Simulation summary

Calculations on the gas-phase protolysis Cu(hfac)(cod) + HCl → Cu(cod)Cl + Hhfac (Hhfac: hexafluoroacetylacetone (enol), cod: 1,5-cyclooctadiene, hfac: hexafluoroacetylacetonate) with PW6B95-D3(BJ)//ωB97X-D3(BJ) (remark: the same calculation in ωB97M-V missed its lab check on transition metals' reaction enthalpies) yield a reaction enthalpy at 298 K of 20.0 kJ/mol.

Calculations on O on As's site near the interface of Al2O3 on As-terminated In0.5Ga0.5As(001) (4.4 Å into the In0.5Ga0.5As from interface 1, the upper As-terminated (001) face of In0.5Ga0.5As against Al2O3, at a site bonded to 2 Ga + 2 In) with HISS (remark: one site in one model; a metastable level in HSE06; includes a wider rearrangement of the stack; the same calculation in HSE06 missed its lab check) yield a transition level above valence band of In0.5Ga0.5As (0/-1) of 0.40 eV.

Calculations on the reaction AlCl3* → AlCl2* + Cl* on Al-terminated RuAl(100) precovered with 2.5 Me-amd per nm² (1.61 nm² cell, Me-amd: N,N'-dimethylacetamidinate) with optB88-vdW//rev-vdW-DF2 (remark: the same calculation in rev-vdW-DF2 missed its lab check on clean surfaces' barriers; the barrier may be too high, as the path starts above the reactants' lowest state; the saddle has no imaginary mode on a rigid slab; the clean surface's cell may differ in width; the clean surface's value is doubtful) yield an energy of the transition state less that on the clean surface, both relative to the gas of 0.01 eV.

With r²SCAN, we obtain for interstitial vanadium diffusion in titanium monocarbide (Fm$\bar{3}$m) a Bader charge of V (at the transition state) of 1.09 e, a magnetic moment of V (at the transition state) of 0 μB, a relaxation volume (at the transition state) of 20.8 Å³, a shortest V-C distance (at the transition state) of 1.84 Å and a shortest V-Ti distance (at the transition state) of 2.01 Å.

Calculations on N on P's site next to a vacancy of P in zinc-blende GaP (F-43m) (charge -1, C1 symmetry, local vibrational mode: the 2nd highest of 3) with r²SCAN yield a share of the mode's kinetic energy (on the defect's N) of 0.92, a share of the mode's kinetic energy (on a Ga 2.06 Å from the defect's N) of 0.02 and an angle of the motion from a ⟨110⟩ direction (for the defect's N) of 14 degrees.

With r2SCAN+rVV10, we obtain for the etch step *NiBr + *Br → NiBr2(g) (the Ni is an adatom, and takes Br from the terrace) on Ni(111) with 4.8 Br per nm² on its terrace (0.83 nm² cell) (remark: not checked against measurements; another form of the site takes a further ligand with no barrier; the open-shell product is less sure) an overall barrier (largest rise from any state to a later one, desorption included) of 3.19 eV.

Calculations on strontium and tungsten co-doped Hf$_{0.5}$Zr$_{0.5}$O$_{2}$, antipolar orthorhombic phase (Pbca), at 6.25% and 6.25% of cation sites, respectively (stress-free, one quasi-random Hf14Zr14Sr2W2O64 cell) with HSE06 on r2SCAN+rVV10 geometries (remark: not checked against measurements) yield a highest filled level relative to the polar Pca21 phase's (aligned at the anions) of 0.08 eV and a lowest empty level relative to the polar Pca21 phase's (aligned at the anions) of -0.12 eV.

Calculations on cleavage through a sheet of interstitial C in the (100) plane of titanium mononitride (Fm$\bar{3}$m) (2.79 C per nm² or 1 per 4 primitive cells of the plane, neutral cell, cut between atomic planes 2.12 Å apart, with Ti and N outermost on both sides) with r²SCAN yield a traction (at a rigid opening of 0.25 Å) of 23.3 GPa, a traction (at a rigid opening of 0.37 Å) of 25.0 GPa, a traction (at a rigid opening of 0.45 Å) of 24.4 GPa, a traction (at a rigid opening of 0.65 Å) of 20.5 GPa, a traction (at a rigid opening of 0.9 Å) of 14.8 GPa and a traction (at a rigid opening of 1.4 Å) of 6.72 GPa.

Calculations on the reaction Al(CH3)3* → Al(CH3)2* + CH3* on Rh(211) precovered with 1.7 acac per nm² (1.78 nm² cell, acac: acetylacetonate) with optB88-vdW//rev-vdW-DF2 (remark: the same calculation in rev-vdW-DF2 missed its lab check on clean surfaces' barriers; an adsorbed state may be short-lived; it may split as it lands; only an estimate, as no saddle converged) yield an activation barrier from the adsorbed reactant of 0.34 eV.

Calculations on an O atom (bonded to 1 Si at 1.68 Å and 2 Al at 1.89 to 1.97 Å; 2.3 Å from the defect's centre; 0.6 Å into the amorphous SiO2 from the interface) at an O vacancy with added H (charge -1; 1.4 Å into the amorphous Al2O3 from the interface) in a stack of amorphous Al$_{2}$O$_{3}$ film on amorphous SiO$_{2}$ with r2SCAN ΔSCF on HSE06 geometries (remark: atoms' shifts narrowly missed their lab check; one small model of the interface; includes a wider rearrangement of the stack; includes this model's interface dipole) yield a core-level O 1s binding-energy shift (relative to the mean line inside the amorphous Al2O3 without the defect) of 0.60 eV.

With G0W0@ωB97X-D3(BJ)//ωB97X-D3(BJ), we obtain for gaseous ScCl3(AsH3) (name: (arsine)trichloroscandium) (remark: not checked against measurements) a binding energy of occupied level 1 (counted from the highest, with levels of like energy grouped) of 11.3 eV, a binding energy of occupied level 2 (counted from the highest, with levels of like energy grouped) of 11.8 eV, a binding energy of occupied level 3 (counted from the highest, with levels of like energy grouped) of 12.3 eV, a binding energy of occupied level 4 (counted from the highest, with levels of like energy grouped) of 12.4 eV, a binding energy of occupied level 5 (counted from the highest, with levels of like energy grouped) of 13.1 eV and a binding energy of occupied level 6 (counted from the highest, with levels of like energy grouped) of 14.9 eV.

With r²SCAN, we obtain for Re on Ce's site in ceria (CeO2) (Fm-3m) (remark: this charge state isn't settled) a Bader charge of the Re atom (defect charge +3) of 3.06 e, a Bader charge of the Re atom (defect charge +2) of 2.86 e, a Bader charge of the Re atom (defect charge +1) of 2.63 e and a Bader charge of the Re atom (defect charge -1) of 2.52 e.

With PBEsol on HSE06 geometries, we obtain for a complex of a fluorine-for-carbon substitution and a vanadium-for-silicon substitution in 4H-silicon carbide (4H polytype, charge +3, spin 1/2, on the quasi-cubic site of C and the quasi-cubic site of Si, about C1 symmetry, nucleus: Si with 4 C at 1.86 to 1.90 Å, 3.23 Å from the atom with the most spin) (remark: the isotropic part lacks core polarization) an isotropic ²⁹Si hyperfine coupling a of -11.9 MHz and an axial ²⁹Si hyperfine coupling b (A∥ = a + 2b) of -0.84 MHz.

With r2SCAN on HSE06 geometries, we obtain for an Y$_{\mathrm{Ti}}$ center in rutile titania (charge 0, spin 1/2, about C1 symmetry) a net spin on all the O atoms of 1.08 electrons, a net spin on all the Ti atoms of -0.09 electrons and a net spin on all the Y atoms of 0.00 electrons.

With ωB97M-V/SMD//B3LYP-D4, we obtain for Ge(OGeH$_{3}$)(GeH$_{3}$)$_{2}$-GeH$_{3}$ in an aqueous medium (before any attack on the bond shown by the dash) a Ge-Ge Wiberg bond order (bond to the leaving group) of 0.95, an intrinsic atomic orbital charge on the central Ge of 0.45 e, an intrinsic atomic orbital charge on the leaving Ge of 0.25 e, a HOMO energy of -8.904 eV and a LUMO energy (may be a diffuse state) of 1.010 eV.

Calculations on gaseous GeMe3(OCH2CF3) (name: trimethyl(2,2,2-trifluoroethoxy)germane) with binary-encounter-Bethe (BEB) theory on G0W0 levels//ωB97X-D3(BJ) (remark: not checked against measurements) yield an electron-impact ionization rate coefficient (Maxwellian electrons, kT = 2 eV) of 2.7e-16 m³/s, an electron-impact ionization rate coefficient (Maxwellian electrons, kT = 3 eV) of 2.7e-15 m³/s, an electron-impact ionization rate coefficient (Maxwellian electrons, kT = 5 eV) of 2.1e-14 m³/s and an electron-impact ionization rate coefficient (Maxwellian electrons, kT = 10 eV) of 1.2e-13 m³/s.